DFT results

According to RPBE, monoclinic ordered Ge0.5Si0.5O2 (Pc) has a theoretical band gap of 4.39 eV.
At the DFT-r2SCAN level, the (110) face of tetragonal Ti2ZrCN2 (I4/mmm) (thickness t = 8.8 Å) shows a mean distance to the nearest neighbour of 2.084 Å, a distance between the film's outermost nuclei of 6.869 Å and a shortest distance between two atoms of 1.969 Å.
According to PBE+D3(BJ), monoclinic InAl5N6 (Cm) has a volume of 11.2 Å³/atom.
According to PET-OMat-S (machine-learned potential), the (001) face of monoclinic RuNiGe2 (P21/m) (thickness t = 6.3 Å) has a surface energy of 1.41 J/m2.
At the PET-OMat-S (machine-learned potential) level, a neutral vacant Cr site (site 2 of 3) in rhombohedral Cr2S3 (R-3) (in the chromium-rich limit, using a cell of 30 atoms) shows a formation energy of 1.94 eV.
At the HSE06@PBE level, the (11-20) face of rhombohedral ordered AlP0.5As0.5 (R3m) (thickness t = 13.8 Å) shows an ionization energy of 5.90 eV.
At the DFT-PBEsol level, In incorporated on the Ag sublattice in cubic Cs2AgBiF6 (Fm-3m) (1 of 4 replaced) shows a lattice constant a of 9.382 Å, a mean distance from the doped site to its 6 nearest neighbours of 2.549 Å and a change in volume per atom of 2.067 %.
At the RPBE level, the (110) face of monoclinic Fe4Ni3 (C2/m) (thickness t = 11.8 Å) shows a work function of 4.12 eV.